Calculated properties

RbCeScCl6 (C2/c) was studied in r²SCAN+U, where its number of electrons in occupied 4p states per Rb atom equals 6.0, its normalized first moment of the occupied Rb 4p projected density of states about the VBM equals -12.73 eV, its number of electrons in occupied 5d states per Ce atom equals 1.2, its normalized first moment of the occupied Ce 5d projected density of states about the VBM equals -5.82 eV, its number of electrons in occupied 4f states per Ce atom equals 1.4 and its normalized first moment of the occupied Ce 4f projected density of states about the VBM equals -1.26 eV.
C<sub>3</sub>H<sub>6</sub>N<sub>8</sub>Na<sub>2</sub>O<sub>4</sub> (P-1, no. 2) was studied in r²SCAN+rVV10, where its number of electrons in occupied 2p states per C atom equals 2.4, its normalized first moment of the occupied C 2p projected density of states about the VBM equals -5.54 eV, its number of electrons in occupied 2p states per O atom equals 5.0, its normalized first moment of the occupied O 2p projected density of states about the VBM equals -2.98 eV, its number of electrons in occupied 2p states per N atom equals 3.3 and its normalized first moment of the occupied N 2p projected density of states about the VBM equals -3.15 eV.
Within r2SCAN, InZn<sub>2</sub>Pt<sub>4</sub>Hf (P4/mmm, no. 123) is found to have a number of electrons in occupied 5d states per Hf atom of 3.1, a centroid of the occupied Hf 5d PDOS (E<sub>F</sub> = 0) of -3.68 eV, a number of electrons in occupied 5d states per Pt atom of 9.1, a centroid of the occupied Pt 5d PDOS (E<sub>F</sub> = 0) of -3.75 eV, a number of electrons in occupied 3d states per Zn atom of 10 and a centroid of the occupied Zn 3d PDOS (E<sub>F</sub> = 0) of -7.68 eV.
Sn<sub>4</sub>Te<sub>3</sub>Se (P2/c, no. 13) was studied in r²SCAN+rVV10, where its number of electrons in occupied 5s states per Sn atom equals 1.9, its centroid of the occupied Sn 5s PDOS (E<sub>F</sub> = 0) equals -6.66 eV, its number of electrons in occupied 5p states per Sn atom equals 1.9, its number of electrons in occupied 5s states per Te atom equals 1.8, its centroid of the occupied Te 5s PDOS (E<sub>F</sub> = 0) equals -11.87 eV and its number of electrons in occupied 5p states per Te atom equals 4.3.
Within r²SCAN+rVV10, Hg<sub>2</sub>Cs<sub>3</sub>Br<sub>5</sub>Cl<sub>2</sub> (I4/mmm, no. 139) is found to have a number of electrons in occupied 5p states per Cs atom of 6.0, a normalized first moment of the occupied Cs 5p projected density of states about the VBM of -7.24 eV, a number of electrons in occupied 5d states per Hg atom of 10, a normalized first moment of the occupied Hg 5d projected density of states about the VBM of -6.05 eV, a number of electrons in occupied 4p states per Br atom of 5.6 and a normalized first moment of the occupied Br 4p projected density of states about the VBM of -1.74 eV.
Within r2SCAN, CuIr<sub>2</sub>Ta (I4/mmm, no. 139) is found to have a number of electrons in occupied 5d states per Ta atom of 3.9, a centroid of the occupied Ta 5d PDOS (E<sub>F</sub> = 0) of -3.38 eV, a number of electrons in occupied 5d states per Ir atom of 8.0, a centroid of the occupied Ir 5d PDOS (E<sub>F</sub> = 0) of -3.06 eV, a number of electrons in occupied 3d states per Cu atom of 9.7 and a centroid of the occupied Cu 3d PDOS (E<sub>F</sub> = 0) of -2.87 eV.
Within r2SCAN, Y2CoAl4Si2 (I4/mmm) is found to have a number of electrons in occupied 4d states per Y atom of 2.3, a centroid of the occupied Y 4d PDOS (E<sub>F</sub> = 0) of -2.55 eV, a number of electrons in occupied 3d states per Co atom of 8.1, a centroid of the occupied Co 3d PDOS (E<sub>F</sub> = 0) of -1.94 eV, a number of electrons in occupied 3p states per Al atom of 2.1 and a centroid of the occupied Al 3p PDOS (E<sub>F</sub> = 0) of -4.03 eV.
AlFrS<sub>2</sub> (C2/c, no. 15) was studied in r²SCAN+rVV10, where its number of electrons in occupied 3p states per Al atom equals 1.7, its number of electrons in occupied 3p states per S atom equals 4.9 and its normalized first moment of the occupied S 3p projected density of states about the VBM equals -1.65 eV.
Within r²SCAN+rVV10, BeN<sub>6</sub>O<sub>14</sub> (Fdd2, no. 43) is found to have a number of electrons in occupied 2p states per N atom of 2.0, a normalized first moment of the occupied N 2p projected density of states about the VBM of -8.09 eV, a number of electrons in occupied 2p states per O atom of 4.3 and a normalized first moment of the occupied O 2p projected density of states about the VBM of -3.80 eV.
lithium copper vanadate (Imma, no. 74) was studied in r²SCAN+U, where its number of electrons in occupied 3d states per Cu atom equals 9.2, its normalized first moment of the occupied Cu 3d projected density of states about the VBM equals -3.46 eV, its number of electrons in occupied 3d states per V atom equals 2.9, its normalized first moment of the occupied V 3d projected density of states about the VBM equals -3.62 eV, its number of electrons in occupied 2p states per O atom equals 4.9 and its normalized first moment of the occupied O 2p projected density of states about the VBM equals -2.89 eV.
Within r2SCAN, thorium selenite (Pna2<sub>1</sub>, no. 33) is found to have a number of electrons in occupied 2p states per O atom of 4.8 and a normalized first moment of the occupied O 2p projected density of states about the VBM of -2.50 eV.
CaAu2GeS4 (I222) was studied in r²SCAN+rVV10, where its number of electrons in occupied 5d states per Au atom equals 9.6, its normalized first moment of the occupied Au 5d projected density of states about the VBM equals -3.35 eV, its number of electrons in occupied 4s states per Ge atom equals 1.2, its normalized first moment of the occupied Ge 4s projected density of states about the VBM equals -10.69 eV, its number of electrons in occupied 4p states per Ge atom equals 2.2 and its number of electrons in occupied 3p states per S atom equals 4.7.
Within r2SCAN, YHfCu6 (Pmm2) is found to have a number of electrons in occupied 4d states per Y atom of 2.4, a centroid of the occupied Y 4d PDOS (E<sub>F</sub> = 0) of -2.51 eV, a number of electrons in occupied 5d states per Hf atom of 3.4, a centroid of the occupied Hf 5d PDOS (E<sub>F</sub> = 0) of -2.55 eV, a number of electrons in occupied 3d states per Cu atom of 9.7 and a centroid of the occupied Cu 3d PDOS (E<sub>F</sub> = 0) of -3.25 eV.
Within r²SCAN+rVV10, CdGaICl4 (C2/m) is found to have a number of electrons in occupied 4d states per Cd atom of 10, a normalized first moment of the occupied Cd 4d projected density of states about the VBM of -7.77 eV, a number of electrons in occupied 4s states per Ga atom of 0.9, a normalized first moment of the occupied Ga 4s projected density of states about the VBM of -8.39 eV, a number of electrons in occupied 4p states per Ga atom of 1.5 and a number of electrons in occupied 5p states per I atom of 5.5.
Within r²SCAN+rVV10, AuBS<sub>2</sub> (C2/c, no. 15) is found to have a number of electrons in occupied 5d states per Au atom of 9.6, a normalized first moment of the occupied Au 5d projected density of states about the VBM of -3.52 eV, a number of electrons in occupied 2p states per B atom of 2.3, a number of electrons in occupied 3p states per S atom of 4.3 and a normalized first moment of the occupied S 3p projected density of states about the VBM of -4.33 eV.
TaNb2W (P4/mmm) was studied in r2SCAN, where its number of electrons in occupied 5d states per Ta atom equals 3.9, its centroid of the occupied Ta 5d PDOS (E<sub>F</sub> = 0) equals -1.73 eV, its number of electrons in occupied 4d states per Nb atom equals 4.3, its centroid of the occupied Nb 4d PDOS (E<sub>F</sub> = 0) equals -1.89 eV, its number of electrons in occupied 5d states per W atom equals 4.9 and its centroid of the occupied W 5d PDOS (E<sub>F</sub> = 0) equals -1.89 eV.
Cs<sub>3</sub>IBr<sub>2</sub> (P-3m1, no. 164) was studied in r²SCAN+rVV10, where its number of electrons in occupied 5p states per Cs atom equals 6.0, its normalized first moment of the occupied Cs 5p projected density of states about the VBM equals -6.77 eV, its number of electrons in occupied 5p states per I atom equals 5.8, its normalized first moment of the occupied I 5p projected density of states about the VBM equals -0.24 eV, its number of electrons in occupied 4p states per Br atom equals 5.8 and its normalized first moment of the occupied Br 4p projected density of states about the VBM equals -0.80 eV.
IrLiB (Fddd, no. 70) was studied in r2SCAN, where its number of electrons in occupied 5d states per Ir atom equals 7.9, its centroid of the occupied Ir 5d PDOS (E<sub>F</sub> = 0) equals -3.90 eV, its number of electrons in occupied 2p states per B atom equals 2.7 and its centroid of the occupied B 2p PDOS (E<sub>F</sub> = 0) equals -4.48 eV.
Within r2SCAN, Ga<sub>3</sub>In<sub>4</sub>Sr (P4/mmm, no. 123) is found to have a number of electrons in occupied 5s states per In atom of 1.1, a centroid of the occupied In 5s PDOS (E<sub>F</sub> = 0) of -5.57 eV, a number of electrons in occupied 5p states per In atom of 1.9, a centroid of the occupied In 5p PDOS (E<sub>F</sub> = 0) of -3.72 eV, a number of electrons in occupied 4s states per Ga atom of 1.1 and a centroid of the occupied Ga 4s PDOS (E<sub>F</sub> = 0) of -6.77 eV.
Within r2SCAN, Eu<sub>6</sub>IO<sub>12</sub> (R-3, no. 148) is found to have a number of electrons in occupied 5d states per Eu atom of 1.1, a centroid of the occupied Eu 5d PDOS (E<sub>F</sub> = 0) of -3.72 eV, a number of electrons in occupied 4f states per Eu atom of 6.3, a centroid of the occupied Eu 4f PDOS (E<sub>F</sub> = 0) of -1.07 eV, a number of electrons in occupied 5p states per I atom of 1.5 and a centroid of the occupied I 5p PDOS (E<sub>F</sub> = 0) of -7.84 eV.
Within r2SCAN, SnAu<sub>3</sub>Ca<sub>2</sub> (Pmm2, no. 25) is found to have a number of electrons in occupied 5d states per Au atom of 9.8, a centroid of the occupied Au 5d PDOS (E<sub>F</sub> = 0) of -4.55 eV, a number of electrons in occupied 5s states per Sn atom of 1.7, a centroid of the occupied Sn 5s PDOS (E<sub>F</sub> = 0) of -7.46 eV, a number of electrons in occupied 5p states per Sn atom of 3.4 and a centroid of the occupied Sn 5p PDOS (E<sub>F</sub> = 0) of -2.62 eV.
Cs3RbK4Br8 (R-3m) was studied in r²SCAN+rVV10, where its number of electrons in occupied 4p states per Br atom equals 5.8 and its normalized first moment of the occupied Br 4p projected density of states about the VBM equals -0.42 eV.
C<sub>34</sub>H<sub>28</sub>CoN<sub>4</sub>O<sub>10</sub> (P-1, no. 2) was studied in r²SCAN+rVV10, where its number of electrons in occupied 2p states per N atom equals 3.1, its normalized first moment of the occupied N 2p projected density of states about the VBM equals -6.13 eV, its number of electrons in occupied 1s states per H atom equals 0.6, its normalized first moment of the occupied H 1s projected density of states about the VBM equals -7.31 eV, its number of electrons in occupied 3d states per Co atom equals 7.2 and its normalized first moment of the occupied Co 3d projected density of states about the VBM equals -1.79 eV.
Within r2SCAN, AgBaO<sub>2</sub> (P4/mmm, no. 123) is found to have a number of electrons in occupied 4d states per Ag atom of 9.4, a centroid of the occupied Ag 4d PDOS (E<sub>F</sub> = 0) of -4.14 eV, a number of electrons in occupied 5p states per Ba atom of 5.9, a centroid of the occupied Ba 5p PDOS (E<sub>F</sub> = 0) of -11.25 eV, a number of electrons in occupied 2p states per O atom of 5.2 and a centroid of the occupied O 2p PDOS (E<sub>F</sub> = 0) of -2.27 eV.
Ga<sub>2</sub>AuHf<sub>2</sub> (P4/mbm, no. 127) was studied in r2SCAN, where its number of electrons in occupied 5d states per Hf atom equals 3.1, its centroid of the occupied Hf 5d PDOS (E<sub>F</sub> = 0) equals -2.45 eV, its number of electrons in occupied 5d states per Au atom equals 9.4, its centroid of the occupied Au 5d PDOS (E<sub>F</sub> = 0) equals -5.70 eV, its number of electrons in occupied 4s states per Ga atom equals 1.1 and its centroid of the occupied Ga 4s PDOS (E<sub>F</sub> = 0) equals -7.67 eV.
Within r²SCAN+rVV10, NbSeS (P6<sub>3</sub>mc, no. 186) is found to have a number of electrons in occupied 4d states per Nb atom of 4.0, a number of electrons in occupied 4p states per Se atom of 4.3, a normalized first moment of the occupied Se 4p projected density of states about the VBM of -2.68 eV, a number of electrons in occupied 3p states per S atom of 4.4 and a normalized first moment of the occupied S 3p projected density of states about the VBM of -3.18 eV.
Within r2SCAN, Cr<sub>3</sub>Nb<sub>2</sub>B<sub>4</sub> (P2<sub>1</sub>/c, no. 14) is found to have a number of electrons in occupied 4d states per Nb atom of 4.1, a centroid of the occupied Nb 4d PDOS (E<sub>F</sub> = 0) of -3.61 eV, a number of electrons in occupied 3d states per Cr atom of 5.1, a centroid of the occupied Cr 3d PDOS (E<sub>F</sub> = 0) of -2.74 eV, a number of electrons in occupied 2p states per B atom of 2.5 and a centroid of the occupied B 2p PDOS (E<sub>F</sub> = 0) of -4.25 eV.
Within r2SCAN, Sn<sub>2</sub>Zn<sub>2</sub>Ca (P2<sub>1</sub>/m, no. 11) is found to have a number of electrons in occupied 3d states per Zn atom of 10, a centroid of the occupied Zn 3d PDOS (E<sub>F</sub> = 0) of -8.04 eV, a number of electrons in occupied 5s states per Sn atom of 1.7, a centroid of the occupied Sn 5s PDOS (E<sub>F</sub> = 0) of -7.75 eV, a number of electrons in occupied 5p states per Sn atom of 3.7 and a centroid of the occupied Sn 5p PDOS (E<sub>F</sub> = 0) of -3.10 eV.
Within r2SCAN, TiCu<sub>3</sub>Te<sub>2</sub>S<sub>2</sub> (Cmm2, no. 35) is found to have a number of electrons in occupied 3d states per Cu atom of 9.7, a centroid of the occupied Cu 3d PDOS (E<sub>F</sub> = 0) of -2.32 eV, a number of electrons in occupied 3d states per Ti atom of 2.9, a centroid of the occupied Ti 3d PDOS (E<sub>F</sub> = 0) of -2.25 eV, a number of electrons in occupied 5s states per Te atom of 1.8 and a centroid of the occupied Te 5s PDOS (E<sub>F</sub> = 0) of -11.10 eV.
double half-Heusler NiFeTi<sub>2</sub>Sb<sub>2</sub> (I-42d, no. 122) was studied in r2SCAN, where its number of electrons in occupied 5s states per Sb atom equals 1.5, its normalized first moment of the occupied Sb 5s projected density of states about the VBM equals -10.09 eV, its number of electrons in occupied 5p states per Sb atom equals 3.8 and its normalized first moment of the occupied Sb 5p projected density of states about the VBM equals -3.58 eV.
AlNiAtO<sub>6</sub> (P4<sub>2</sub>nm, no. 102) was studied in r²SCAN+U, where its number of electrons in occupied 2p states per O atom equals 5.0 and its normalized first moment of the occupied O 2p projected density of states about the VBM equals -2.82 eV.
Within r2SCAN, TiZr<sub>2</sub>Mg (P4/mmm, no. 123) is found to have a number of electrons in occupied 4d states per Zr atom of 3.4, a centroid of the occupied Zr 4d PDOS (E<sub>F</sub> = 0) of -1.29 eV, a number of electrons in occupied 3d states per Ti atom of 2.8 and a centroid of the occupied Ti 3d PDOS (E<sub>F</sub> = 0) of -1.22 eV.